First-principles data

HSE06 predicts that substitutional nitrogen (N_O) near the interface in an amorphous Al2O3-on-InGaZn4O7 stack, both layers amorphous (0.3 Å into the amorphous Al2O3 from interface 1, at a site bonded to 1 Al + 1 Ga + 2 Zn) (remark: one site in one model; includes a wider rearrangement of the stack; not converged with the cell's size; this method missed its lab check; includes rebonding) has an energy of the vertical +2 → +1 charge transition level measured from the valence band edge of amorphous InGaZn4O7 of 2.76 eV, an E(q = +1, geometry of q = +2) − E(q = +1, relaxed geometry) of 1.51 eV and an offset ΔQ of the potential energy minima in the configuration coordinate diagram, +2/+1 of 14.4 amu^½ Å.